Simulation summary

Ba2SrLa3Ca6 (space group I4mm) (-1.5% biaxial strain in the (110) plane) was studied in HISS, where its average DOS within approximately ±0.4 eV of the Fermi level equals 1.164 states/eV per atom, its E<sub>strained</sub> − E<sub>unstrained</sub> equals 1.449 meV atom⁻¹ and its mean in-plane normal stress in the tension-positive convention equals -0.325 GPa. Ta<sub>2</sub>Nb (space group No. 12) was studied in optB88-vdW, where its average DOS within approximately ±0.4 eV of the Fermi level equals 1.355 states/eV per atom.